CuC2P3 (space group Cmcm) by HSE06+D3(BJ) (remark: doubtful: it relaxed to a cell whose proportions differ from the given one's by over 8%) → mean atomic volume 15 Å^3/atom